Computed values

Compound	Case	Theory	Remark	Result
S at the (10-11)[1-210] symmetric tilt grain boundary in hcp Ru	substituting for Ru, 7.6 solute atoms per nm²	DFT (r2SCAN)	the solute changed the boundary's structure	minimum S-Ru distance 2.19 Å; shortest S–S interatomic distance 2.70 Å; Bader-analysis charge state of the sulfur solute (negative = electrons gained) -0.46 e; solute-induced expansion normal to the boundary (relative to the clean boundary) -0.18 Å
3C-silicon carbide	Ta dopant on a Si site, [defect] = 1×10²⁰ cm⁻³, q = +1, ignoring scattering from mobile carriers	r2SCAN + T-matrix and Boltzmann transport	this method missed its lab check on dopants that give free carriers; the defect's scattering is probably a little low	reduction in lattice thermal conductivity at 300 K 67 %; thermal resistivity increment ΔW (300 K) 4.0 m K/kW
clean Ge(001)-(2×1)	reaction SiHCl3(g) → SiCl3* + H* (dissociative adsorption) at the two atoms of one dimer (bare Ge and bare Ge), 2.56 nm² surface cell	r2SCAN+rVV10	-	Si–Ge distance for the bond formed in the reaction, in the product 2.37 Å; H–Ge distance for the bond formed in the reaction, in the product 1.54 Å
the reaction Hdmap* → dmap* + H* on Al-terminated θ-CuAl2(001)	Hdmap: 1-dimethylamino-2-propanol, dmap: 1-dimethylamino-2-propoxide	optB88-vdW//rev-vdW-DF2	the same calculation in rev-vdW-DF2 missed its lab check	intrinsic activation energy of the surface step, from the adsorbed reactant 0.22 eV; apparent activation energy relative to the gas-phase reactant -1.12 eV
SiO2 on biaxially strained Si0.75Ge0.25(110) (in-plane lattice constant of Si)	Si dangling bond (backed by three Si, a centre of the Pb family) near the interface, 0.9 Å into the Si0.75Ge0.25 from interface 1, total charge 0, reaction: Si• + H2 → Si-H + H	DFT (r2SCAN)	one path at one site in one model; the released atom ends up bonded, not free; the reactants have a lower arrangement; the products have a lower arrangement; only H's modes are counted; the same calculation in HSE06 missed its lab check	zero-point vibrational energy (ZPVE) correction to the forward barrier height, with H -0.096 eV; ZPE correction to the forward barrier (D) -0.068 eV; ΔZPE of the reverse barrier with hydrogen -0.163 eV; ΔZPE‡_rev (D) -0.115 eV; ZPE correction to the reaction energy (H) 0.067 eV; reaction-energy shift from zero-point motion for ²H 0.047 eV
amorphous In-Ga-Zn oxide (In:Ga:Zn = 1:3:2)	O atom (bonded to 1 In and 2 Ga at 1.82 to 2.15 Å), defect-free, quenched sample 7	r2SCAN with semicore states	such values missed their lab check; a learned potential made the glass	C_Q(¹⁷O) 5.66 MHz
clean RuAl(110)	surface Ru atom (bonded to 6 Al and 4 Ru, and to N of the adsorbate; 0.2 Å above the adsorbate-free surface's top heavy atom; one of 2 alike) beside intact adsorbed SiMe2(NMe2)2, adsorption density 1.00 nm⁻²	r2SCAN ΔSCF on r2SCAN+rVV10 geometries	its lab check passed, but had no case like this; its calibration, in a metal, may not carry over	Fermi-referenced Ru 3d5/2 XPS binding energy calibrated to a single measured peak 278.83 eV
Si(100)-(2×1), with one H on each dimer atom	etch step (*Si)2(*SiH)Si(CH3) + H2O(g) → (*Si)2Si(CH3)(OH) + *SiH2 (H2O breaking the Si-Si dimer bond), 1.18 nm² cell	transition-state theory on HSE06-D3(BJ)//r2SCAN+rVV10 with a ωB97M-V cluster correction	r2SCAN+rVV10 missed its lab check on barriers	log₁₀ of the barrier-crossing rate (s⁻¹ per free site) from the gas phase at 25 °C and 1 Torr -22.2; log₁₀ of the barrier-crossing rate (s⁻¹ per free site) from the gas phase at 250 °C and 1 Torr -11.8; log₁₀ of the barrier-crossing rate (s⁻¹ per free site) from the gas phase at 600 °C and 1 Torr -6.2; log10 of the rate constant in s⁻¹ for reaction from the adsorbed state at 25 °C -15.9; log10 of the rate constant in s⁻¹ for reaction from the adsorbed state at 250 °C -4.7